the reaction SiH2N(CH3)2* → N(CH3)2* + SiH2* on Si-terminated ZrSi2(021) (axes c < a < b) was studied in r²SCAN+rVV10//rev-vdW-DF2 (remark: not checked against measurements), where its ΔE_rxn (species adsorbed separately) equals -0.72 eV.
The reaction O-[C5H13O2Si]* + RuCp2 → O-Ru(C5H5)* + [C5H13O2Si]C5H5 (RuCp2 = bis(cyclopentadienyl)ruthenium) at a full inhibitor layer of trimethoxy(propyl)silane (bound by Si(nPr)(OMe)3 + H* → SiC5H13O2* + CH4O; 2.8 per nm²), less one molecule per cell, on a-SiO2 with a surface OH coverage of 4.1 per nm² (surface cell area 1.45 nm²) was studied in ωB97M-V//r²SCAN+rVV10 (remark: not checked against measurements; one patch of a glass that a learned potential made; the separated products may be too high; the slab has a lower form), where its reaction energy including product desorption, relative to the separated reactants equals 3.56 eV.